First-principles data

Al2Ge [P-3m1] by r²SCAN+D3(BJ) → average DOS within approximately ±0.2 eV of the Fermi level 0.322 states/eV per atom, ⟨v_F⟩ 11.10 10⁵ m/s
PNO2F6 [Cmmm], at 1 GPa by HSE06+D3 → a 6.446 Å, lattice parameter c 5.232 Å, mass density 2.740 g cm⁻³, average nearest-neighbor distance ⟨d_NN⟩ 1.463 Å, d_min(P–first shell) 1.601 Å, longest P–X distance (X = first-shell neighbor) 1.616 Å